We ran r2SCAN+rVV10//rev-vdW-DF2 on adsorbed layer of Cl atoms on Co(0001) (supercell area of 0.85 nm²) (remark: not checked against measurements) and found that its mean formation energy per adsorbate (9.4 per nm², against Cl2(g)) is -2.39 eV and its mean formation energy per adsorbate (10.6 per nm², against Cl2(g)) is -2.19 eV. We ran optB88-vdW//rev-vdW-DF2 on an adlayer of atomic Si on Si-terminated ZrSi2(021) (axes c < a < b) (0.92 nm² cell) (remark: not checked against measurements; lies above a mixture of thinner and denser layers in rev-vdW-DF2) and found that its mean formation energy per adsorbate (4.4 per nm², against SiH4(g) and H2(g)) is -0.25 eV, its mean formation energy per adsorbate (7.6 per nm², against SiH4(g) and H2(g)) is -0.23 eV, its mean formation energy per adsorbate (8.7 per nm², against SiH4(g) and H2(g)) is -0.18 eV and its mean formation energy per adsorbate (13.1 per nm², against SiH4(g) and H2(g)) is -0.09 eV. When F/Al3Ti(110) adlayer system with atomic F on the Al termination (supercell area of 1.4 nm²) is calculated with RPBE//rev-vdW-DF2 (remark: not checked against measurements; lies above a mixture of thinner and denser layers in rev-vdW-DF2), the mean formation energy per adsorbate (2.1 per nm², against F2(g)) is -3.99 eV and the mean formation energy per adsorbate (4.3 per nm², against F2(g)) is -4.00 eV. When the copper (111) surface with adsorbed NH (supercell area of 0.9 nm²) is calculated with RPBE//rev-vdW-DF2 (remark: the surface itself rearranges; at best metastable in rev-vdW-DF2; may be far too high, as forms that rebuild the surface were set aside), the mean formation energy per adsorbate (10.0 per nm², against NH3(g) and H2(g)) is 1.69 eV and the mean formation energy per adsorbate (11.1 per nm², against NH3(g) and H2(g)) is 1.84 eV. We ran rev-vdW-DF2 on the ruthenium (0001) surface with adsorbed CH3C (supercell area of 1.02 nm²) and found that its mean formation energy per adsorbate (9.8 per nm², against CH4(g) and H2(g)) is 1.22 eV, its mean formation energy per adsorbate (10.8 per nm², against CH4(g) and H2(g)) is 1.43 eV and its mean formation energy per adsorbate (11.8 per nm², against CH4(g) and H2(g)) is 1.65 eV. When CH2CHCH2 adsorbed on Co/Si-terminated CoSi2(110) (supercell area of 1.21 nm²) is calculated with optB88-vdW//rev-vdW-DF2 (remark: not checked against measurements; the surface itself rearranges; a forced packing, past saturation), the mean formation energy per adsorbate (8.2 per nm², against CH4(g) and H2(g)) is 3.55 eV. We ran r2SCAN+rVV10//rev-vdW-DF2 on Cl-covered TiN(100) surface with N/Ti termination (atomic Cl adlayer) (supercell area of 1.07 nm²) (remark: not checked against measurements; a forced packing, past saturation) and found that its mean formation energy per adsorbate (13.0 per nm², against Cl2(g)) is -1.47 eV and its mean formation energy per adsorbate (14.9 per nm², against Cl2(g)) is -0.86 eV. When adsorbed layer of N atoms on Ni(111) (supercell area of 0.85 nm²) is calculated with RPBE//rev-vdW-DF2 (remark: not checked against measurements), the mean formation energy per adsorbate (1.2 per nm², against N2(g)) is 0.20 eV, the mean formation energy per adsorbate (4.7 per nm², against N2(g)) is 0.23 eV, the mean formation energy per adsorbate (7.1 per nm², against N2(g)) is 0.36 eV and the mean formation energy per adsorbate (18.9 per nm², against N2(g)) is 1.83 eV.